Calculated properties

Formula & Symmetry & Case & Theory & Remark & Result \\
\hline
MnO2 & P42nm & -1.5% biaxial strain in the (001) plane & r2SCAN & doubtful & strain energy 6.191 meV atom⁻¹ \\
TiO2 & Fd-3m & +3% biaxial strain in the (001) plane & PET-OMAD-S+D3(BJ) (machine-learned potential) & - & strain energy 7.678 meV atom⁻¹; average of the two in-plane principal stresses (tension taken as positive) 1.741 GPa \\
IrPt7 & Cmmm & -1% biaxial strain in the (001) plane & PET-OMat-S (machine-learned potential) & - & strain energy 1.964 meV atom⁻¹; average of the two in-plane principal stresses (tension taken as positive) -2.071 GPa \\
KLiAu2S2 & Amm2 & +0.8% biaxial strain in the (001) plane & PET-MAD-S 1.6+D3(BJ) (machine-learned potential) & - & strain energy 0.376 meV atom⁻¹; average of the two in-plane principal stresses (tension taken as positive) 0.309 GPa \\
Mg4Zn3O7 & Imm2 & +2% biaxial strain in the (010) plane & PBE & - & strain energy 5.500 meV atom⁻¹; average of the two in-plane principal stresses (tension taken as positive) 4.442 GPa \\
Co3NiSi4 & R3 & -1% biaxial strain in the (11-20) plane & GFN1-xTB (tight binding) & - & strain energy 1.645 meV atom⁻¹; average of the two in-plane principal stresses (tension taken as positive) -2.296 GPa \\
TiV2NbO8 & C2/m & +1% biaxial strain in the (010) plane & PET-OMat-S (machine-learned potential) & - & strain energy 1.897 meV atom⁻¹; average of the two in-plane principal stresses (tension taken as positive) 2.748 GPa \\
rock-salt LiCl & - & +2% biaxial strain in the (001) plane, other dimensions held & PBE+D3(BJ) & - & strain energy 2.281 meV atom⁻¹; average of the two in-plane principal stresses (tension taken as positive) 1.669 GPa \\